According to r2SCAN+rVV10, La2Sc2CBi2 [I4/mmm] has a shortest Sc–C distance of 2.31 Å, a shortest La–C distance of 2.69 Å and a shortest Sc–Bi distance of 3.17 Å.

According to GW (G₀W₀@r2SCAN), ordered Ga0.25Al0.75Sb [P-43m, No. 215] has a calculated direct band gap of 1.52 eV, a QP renormalization factor Z_VBM of 0.78, a quasiparticle weight at the conduction band minimum of 0.78, a calculated Eg (with SOC) of 1.08 eV and a calculated smallest same-k valence-to-conduction gap with SOC of 1.31 eV.

According to r²SCAN, ordered CaAg2In0.5Ga1.5 [P-4m2, No. 115] has an Im ε_inter at ħω = 3 eV of 5.3 and an Im ε_inter at ħω = 5 eV of 4.6.

According to r²SCAN, Y6NiGa2 [P-62m, No. 189] has a net magnetization of 0.32 μB/atom.

At the r²SCAN level, WMo6Cr [P4/mmm, No. 123] shows a DOS at EF with SOC of 0.49 per eV per atom.

According to r2SCAN+rVV10, CsIn2Bi2 [I4/mmm, No. 139] has a volume of 38.0 Å^3/atom.

According to r²SCAN, VMoAl [Cmcm, No. 63] has a reflectance dip wavelength of 520 nm and a reflectance at the dip of 53 %.

At the r²SCAN level, BaPuV2O8 [C2/m, No. 12] shows a hole effective mass perpendicular to the bc plane of 6.3 m_e and an effective hole mass parallel to b of 14 m_e.

At the r²SCAN level, Mg4IrSn [P-1] shows a ΔHf of -0.25 eV per atom.

According to r²SCAN, PdAu3Ga3 [C2/m, No. 12] has an Im ε_inter at ħω = 0.5 eV of 72, an Im ε_inter at ħω = 0.75 eV of 60, an Im ε_inter at ħω = 1 eV of 52, an Im ε_inter at ħω = 1.25 eV of 40, an Im ε_inter at ħω = 1.5 eV of 36 and an Im ε_inter at ħω = 2 eV of 23.

At the r²SCAN level, CaSc4Pt5 [P4/mmm, No. 123] shows an optical reflectivity R at 450 nm of 33 %, an optical reflectivity R at 550 nm of 57 %, an optical reflectivity R at 633 nm of 65 % and an optical reflectivity R at 650 nm of 66 %.

According to r2SCAN+rVV10, Rb2CuI3 [C2/c, No. 15] has a volume of 39.4 Å^3/atom.

At the r2SCAN+U level, CmTiO3 [Pnma, No. 62] shows a shortest Ti–O distance of 2.02 Å and a Cm–O nearest-neighbor distance of 2.33 Å.

According to r2SCAN+rVV10, Eu2Cd2As3 [C2/m, No. 12] has a DOS at the Fermi level of 0.13 per eV per atom.

At the r2SCAN+rVV10 level, C17H16N2O3 [P-1, No. 2] shows an electron effective mass for density of states calculations of 10 m_e, a Nc at room temperature of 8.5e+20 per cm³, an energy offset of the second conduction band from the first of 0.05 eV, an effective mass (holes) of 8.3 m_e, a hole density-of-states effective mass of 7.4 m_e and an effective density of states at the valence band edge at room temperature of 5.1e+20 per cm³.

At the r²SCAN level, Sc3Zn3Ga [Imm2] shows a net magnetization of 0.00 μB/atom.

At the r²SCAN level, RuAu3Zn6 [P21/m, No. 11] shows a mean Ru Bader volume of 17.2 Å3, a mean Au Bader volume of 19.8 Å3 and a mean Zn Bader volume of 12.0 Å3.

At the r²SCAN level, MoNi9Ge2 [P4/mmm, No. 123] shows an optical reflectivity R at 450 nm of 62 %, an optical reflectivity R at 550 nm of 65 %, an optical reflectivity R at 633 nm of 65 % and an optical reflectivity R at 650 nm of 66 %.

According to HSE, KAg2CrCl6 [R3, No. 146] has a calculated direct band gap of 2.96 eV.

At the r²SCAN level, ScPd4Sb [C2/m, No. 12] shows an ε′(633 nm) of 2.5 and an ε2 at 633 nm of 16.

According to r2SCAN+U, Na2AgCuCl5 [Cmc21, No. 36] has a mean Na Bader volume of 10.0 Å3, a mean Ag Bader volume of 18.7 Å3, a mean Cu Bader volume of 13.6 Å3 and a mean Cl Bader volume of 30.9 Å3.

At the r²SCAN level, HfTa3Mo4 [P4/mmm, No. 123] (remark: metallic, and in good metals electrons carry most of the heat) shows a bulk-to-shear modulus ratio of 3.92, a speed of sound (longitudinal) of 4.64 km/s, a transverse speed of sound of 2.03 km/s, a Debye sound velocity vD of 2.29 km/s, a Debye temperature TD of 265 K and a minimum lattice thermal conductivity κ_min of 0.73 W/(m·K).

At the r2SCAN+rVV10 level, La4BBr5 [C2/m, No. 12] shows an Im ε_inter at ħω = 0.5 eV of 8.4, an Im ε_inter at ħω = 0.75 eV of 1.2, an Im ε_inter at ħω = 1 eV of 4.4, an Im ε_inter at ħω = 1.25 eV of 5.6, an Im ε_inter at ħω = 1.5 eV of 5.3 and an Im ε_inter at ħω = 2 eV of 3.1.

At the r²SCAN level, Eu3MgTa2O9 [P-3m1, No. 164] shows a Ta local moment of 0.03 μ_B.

At the r2SCAN+SOC level, Rb2SnSb2Se6 [P-3, No. 147] shows a spin splitting of the valence band of 0.00 meV, a valence-band spin-splitting constant of 0.00 eV Å, a conduction-band spin splitting of 0.00 meV and a CB spin-splitting coefficient α of 0.00 eV Å.

At the r²SCAN level, the 193Ir Mössbauer spectrum of U2Ir2In [P4/mbm, No. 127] shows an Ir Mössbauer shift δ (w.r.t. Ir metal) of 2.52 mm/s.

According to r²SCAN, lutetium niobate [C2/m, No. 12] has a shortest Nb–O distance of 1.81 Å and a shortest Lu–O distance of 2.13 Å.

According to r²SCAN, Ba2PdCuSn4 [Amm2, No. 38] has a Ba 5d contribution to N(EF) in states per eV per Ba atom of 0.43, a Pd 4d contribution to N(EF) in states per eV per Pd atom of 0.22, a Cu 3d contribution to N(EF) in states per eV per Cu atom of 0.15, a Sn 5s contribution to N(EF) in states per eV per Sn atom of 0.045 and a Sn 5p contribution to N(EF) in states per eV per Sn atom of 0.45.

According to r²SCAN, ScZnGa2 [Cmcm, No. 63] has a reflectance dip wavelength of 520 nm and a reflectance at the dip of 54 %.

According to r²SCAN, La2ZnIn3 [Pmm2, No. 25] has a C_abs/V of a small sphere in water (400–700 nm) of 18 μm²/μm³ and a C_abs/V of a small sphere in water (700–1350 nm) of 5.0 μm²/μm³.

According to r²SCAN, SrLaAuSn [F-43m, No. 216] has an Im ε_inter at ħω = 0.5 eV of 111, an Im ε_inter at ħω = 0.75 eV of 50, an Im ε_inter at ħω = 1 eV of 25, an Im ε_inter at ħω = 1.25 eV of 36, an Im ε_inter at ħω = 1.5 eV of 20 and an Im ε_inter at ħω = 2 eV of 23.

At the r²SCAN level, VGa [P4/mmm] shows a NN Ga–Ga separation of 2.73 Å and a NN V–V separation of 2.73 Å.